Calculated properties

When rhombohedral Pd3Te8 (R-3) is calculated with r2SCAN+rVV10, the density is 8.04 g/cm³, the energy above competing phases is 33 meV/atom, the cohesive energy is 3.29 eV/atom and the states at Fermi level is 0.47 per eV per atom. When rhombohedral Ti5Sn2C3 (R-3m) is calculated with r²SCAN, the density is 6.12 g/cm³, the energy above competing phases is 0 meV/atom, the cohesive energy is 6.13 eV/atom and the states at Fermi level is 0.33 per eV per atom. When rhombohedral Hf2CN (R-3m) is calculated with r²SCAN, the density is 13.19 g/cm³, the energy above competing phases is 9 meV/atom, the cohesive energy is 7.84 eV/atom and the states at Fermi level is 0.22 per eV per atom. We ran r²SCAN on Sr3Cd11 (Immm) and found that its density is 6.84 g/cm³, its energy above competing phases is -15 meV/atom, its cohesive energy is 1.53 eV/atom and its states at Fermi level is 0.42 per eV per atom. When trigonal FeCo3Al2 (P-3m1) is calculated with r²SCAN, the density is 7.01 g/cm³, the energy above competing phases is 26 meV/atom, the cohesive energy is 4.75 eV/atom and the states at Fermi level is 0.34 per eV per atom. When Ga2Te3 (Cc) is calculated with GGA-PBEsol, the density is 5.68 g/cm³ and the energy above competing phases is 1 meV/atom. When Ga2Te3 (α, F-43m) is measured, the density is 5.57 g/cm³ (300 K). When orthorhombic Zr4SiN2 (Cmcm) is calculated with r²SCAN, the density is 6.50 g/cm³, the energy above competing phases is 67 meV/atom, the cohesive energy is 6.71 eV/atom and the states at Fermi level is 0.42 per eV per atom. When orthorhombic CsPbLaF6 (Imm2) is calculated with r²SCAN, the density is 5.79 g/cm³, the energy above competing phases is 46 meV/atom and the cohesive energy is 4.88 eV/atom. We ran r2SCAN+U on monoclinic BaCuInF7 (C2/c) and found that its density is 5.25 g/cm³ and its energy above competing phases is 10 meV/atom. We ran r²SCAN on hexagonal CeCu2Zn3 (P6/mmm) and found that its density is 7.83 g/cm³, its energy above competing phases is -38 meV/atom, its cohesive energy is 2.99 eV/atom and its states at Fermi level is 0.62 per eV per atom. We ran r²SCAN on γ-tantalum oxide nitride and found that its density is 8.68 g/cm³, its energy above competing phases is 44 meV/atom and its cohesive energy is 7.30 eV/atom. We ran r²SCAN on rhombohedral Nd4HgS2 (R-3m) and found that its density is 7.02 g/cm³, its energy above competing phases is 92 meV/atom and its states at Fermi level is 0.59 per eV per atom. When orthorhombic Sr2Zn3 (Cmcm) is calculated with r²SCAN, the density is 4.46 g/cm³, the energy above competing phases is 0 meV/atom, the cohesive energy is 1.82 eV/atom and the states at Fermi level is 0.81 per eV per atom. We ran r2SCAN+rVV10 on tetragonal Ga8SbAs7 (P-42m) and found that its density is 5.39 g/cm³, its energy above competing phases is 14 meV/atom and its cohesive energy is 3.43 eV/atom. When triclinic Ga5GeAs3Te (P1) is calculated with r2SCAN+rVV10, the density is 5.38 g/cm³, the energy above competing phases is 11 meV/atom and the cohesive energy is 3.43 eV/atom. When rhombohedral In3GaO6 (R-3) (spin-unpolarized) is calculated with r²SCAN, the density is 6.94 g/cm³ and the cohesive energy is 4.60 eV/atom.